DFT-LDA predicts that the CuPt-ordered InGaSb2 (11-20) surface (film 4.4 angstroms in thickness) has an average nearest-neighbor distance of 2.633 Å, a distance between the top and bottom atomic planes of the slab of 3.009 Å and a shortest interatomic contact of 2.581 Å.

optB86b-vdW predicts that PtPdSi2 (space group Pmc21) (remark: doubtful: it includes the strain energy of another functional's geometry) has a formation energy from the elements of -0.58 eV per atom.

DFT (PBEsol) predicts that a phosphorus-on-sulfur substitution in Pd4S (space group P-421c) (1 out of 8) has a D(E) averaged from about 0.4 eV below to about 0.4 eV above EF of 0.568 states/eV per atom.

rev-vdW-DF2 gives a nitrogen-on-carbon substitution (site 1 of 2) in PbC2O4 (space group P-1) (1 out of 8) a calculated largest spacing between adjacent energy levels near the Fermi level of 1.122 eV and a calculated electronic gap between occupied and empty levels of 0.573 eV.

DFT-LDA predicts that a 2D sheet of ZrSnS4 (space group P2/m) (3-layer stack) has a WF of 6.71 eV.

rSCAN predicts that the fcc Au (111) surface (film 7.0 angstroms in thickness) (remark: doubtful: it includes the strain energy of another functional's geometry) has a surface energy per unit area of 0.76 J/m^2. In experiments on Au (Fm-3m), the mean surface energy is 1.41 J/m² (near melting point).

DFT (PBE) gives In3Sn2 (space group C2/m) (remark: without LO-TO splitting) a maximum zone-center phonon frequency (no LO-TO splitting) of 98 cm^-1.

DFT (PBEsol) predicts that ZnSb2O4 (space group P42/mbc) has a calculated largest spacing between adjacent energy levels near the Fermi level of 2.550 eV and a calculated electronic gap between occupied and empty levels of 2.550 eV.